| compound | system | functional | remark | dopant solution energy (source: rutile GeO2, sink: monoclinic HfO2) [eV per Ge] |
|---|---|---|---|---|
| a free-standing (111) film of 6 cation layers cut from monoclinic (P21/c) Hf0.5Zr0.5O2 | Hf and Zr in alternate planes, bare, doped with 1 Ge for Hf per 49 Å² cell, dopants in the middle layers | one-shot HSE06 on r²SCAN+rVV10 orbitals and geometries | not checked against measurements | 1.128 |